DFT results

compound & system & theory & remark & base-10 logarithm of the per-site net rate in s⁻¹ at 150 °C, assuming no competing reactions & base-10 logarithm of the per-site net rate in s⁻¹ at 250 °C, assuming no competing reactions & base-10 logarithm of the per-site net rate in s⁻¹ at 350 °C, assuming no competing reactions & base-10 logarithm of the per-site net rate in s⁻¹ at 450 °C, assuming no competing reactions \\
\hline
non-crystalline TiO$_{2}$ with 4.1 surface OH groups per square nanometer & reaction O-H* + HfCp(NMe2)3 → O-Hf(C5H5)(NMe2)2* + HNMe2 (HfCp(NMe2)3 = (cyclopentadienyl)tris(dimethylamido)hafnium), 1.46 nm² cell, gas at 10 Pa & transition-state theory on optB88-vdW//r²SCAN+rVV10 & r2SCAN+rVV10 missed its lab check on sticking probabilities; an upper limit; no saddle was found; one patch of a glass that a learned potential made; the adsorbed molecule has a nearly broken bond & 4.1 & 4.1 & 4.0 & 4.0 \\